Calculated properties

According to r²SCAN, Zr₄N (Pm3̄m) has a states at the Fermi level of 0.82 per eV per atom.
According to r²SCAN, NiSnSe (Pca2₁) has a colour CIELAB (L*) of 80, a colour CIELAB (a*) of 1, a colour CIELAB (b*) of 2 and a colour CIELAB (C*) of 3.
According to HSE06, CrMo₂S₄ (C2/c) has a calculated band gap of 0.83 eV.
At the r²SCAN level, ordered Y₃In₁.₅Al₀.₅ (P2₁/m) shows a mean Bader basin volume (Y) of 20.1 Å³, a mean Bader basin volume (In) of 38.0 Å³ and a mean Bader basin volume (Al) of 37.0 Å³.
According to r²SCAN, Ta₄NbCr (P4/mmm) has a quadrupole coupling size (Cr) of 2.28 MHz and a highest NQR line (Cr) of 1.14 MHz.
At the r2SCAN+rVV10 level, hexagonal LaBr₃ shows a quadrupole coupling size (Br) of 63.7 MHz and a highest NQR line (Br) of 33.4 MHz.
At the r²SCAN level, Ca₄Sn₃GeN₈ (R3̄m) shows an electrons per atom (filled shells, Sn 5s) of 1.0, a band centre from the valence band top (filled shells, Sn 5s) of -7.57 eV, an electrons per atom (filled shells, Sn 5p) of 1.2, a band centre from the valence band top (filled shells, Sn 5p) of -3.21 eV, an electrons per atom (filled shells, Ge 4s) of 1.1 and a band centre from the valence band top (filled shells, Ge 4s) of -8.40 eV.
At the r²SCAN level, Zr5Au4In (P4/mmm) shows an interband ε2 (3 eV) of 9.3 and an interband ε2 (5 eV) of 9.6.
According to r2SCAN+rVV10, Cs₃Na₂NpS₆ (C2/m) has an energy above hull of 160 meV/atom, a cohesive energy of 3.61 eV/atom, a density of 4.20 g/cm³ and a formation energy with spin-orbit coupling of -1.302 eV/atom.
At the r²SCAN level, Sr2NiRh3Sn4 (P-4m2) shows a mean Bader charge (Sr) of 1.42 e, a mean Bader charge (Ni) of -0.40 e, a mean Bader charge (Rh) of -1.03 e and a mean Bader charge (Sn) of 0.17 e.
According to r2SCAN+U+rVV10 shifted to the HSE06 gap, CoF₃ (C2/m) has an onset of direct absorption at 1 per μm of 4.25 eV, a calculated onset above band gap of 0.05 eV, an onset of direct absorption at 10 per μm of 4.43 eV, a direct absorption at 589 nm of 0.00 per μm and an efficiency of an ideal solar cell 0.5 μm thick by direct absorption of 0.0 %.
At the r2SCAN+rVV10 level, C6H5CuN4O2S (P21/c) shows a field gradient Vzz (Cu) of -5.65 ×10²¹ V/m², a field gradient's asymmetry (Cu) of 0.47, a quadrupole coupling size (Cu) of 30.1 MHz, a highest NQR line (Cu) of 15.6 MHz, a field gradient Vzz (S) of 21.1 ×10²¹ V/m² and a field gradient's asymmetry (S) of 0.23.